hexagonal CaFeRuNi3 (P6/mmm) (superlattice with 2/2 periodicity) was studied in DFT (r2SCAN), where its density of states within about 0.4 eV of the Fermi energy equals 0.716 states/eV per atom, its near-E_F spin polarization equals -34.38 % and its largest on-site spin moment equals 3.027 μ_B.
orthorhombic SrCaMgGa7 (Pmm2) (superlattice with 1/1 periodicity) was studied in DFT (r2SCAN), where its density of states within about 0.4 eV of the Fermi energy equals 0.215 states/eV per atom.
orthorhombic CoNiInBi (Pmn21) was studied in LAK, where its density of states within about 0.4 eV of the Fermi energy equals 0.695 states/eV per atom.
TmPtSb (F-43m) was studied in hybrid DFT (HSE06) (remark: doubtful: the run may have ended in a false, metastable or unconverged electronic or spin state), where its density of states within about 0.4 eV of the Fermi energy equals 1.472 states/eV per atom, its near-E_F spin polarization equals -91.82 % and its largest on-site spin moment equals 1.820 μ_B.